DFT results

- reaction of RhF6 with H2O2 to form Rh(OOH)F5 and HF in the gas phase: transition-state theory with Eckart tunneling on PW6B95-D3(BJ)//ωB97X-D3(BJ) (remark: the same calculation in ωB97M-V missed its lab check on rates; in ωB97M-V at 300 °C it's limited by collisions, so only an upper bound; part of the path wasn't followed, so the barrier may be higher; needs a change of spin, so may be far slower; overstated, as the saddle lies below the reactants) log10 k_inf (quartet channel, T = 100 °C, k_inf in cm3 molecule-1 s-1) -9.4, log10 k_inf (quartet channel, T = 200 °C, k_inf in cm3 molecule-1 s-1) -9.3, log10 k_inf (quartet channel, T = 300 °C, k_inf in cm3 molecule-1 s-1) -9.3, log10 k_inf (quartet channel, T = 400 °C, k_inf in cm3 molecule-1 s-1) -9.3
- gas-phase ligand exchange between InCl3 and SiF4 to form InCl2F and SiClF3: transition-state theory with Eckart tunneling on ωB97M-V//ωB97X-D3(BJ) (remark: not checked against measurements; part of the path wasn't followed, so the barrier may be higher) common logarithm of the high-pressure limiting rate coefficient in cm³ molecule⁻¹ s⁻¹ at 100 °C -23.5, common logarithm of the high-pressure limiting rate coefficient in cm³ molecule⁻¹ s⁻¹ at 200 °C -20.8, common logarithm of the high-pressure limiting rate coefficient in cm³ molecule⁻¹ s⁻¹ at 300 °C -19.5, common logarithm of the high-pressure limiting rate coefficient in cm³ molecule⁻¹ s⁻¹ at 400 °C -18.6